First-principles data

Au2O3 (Fdd2), neutral O vacancy, O-rich; r2SCAN; defect formation energy 0.9 eV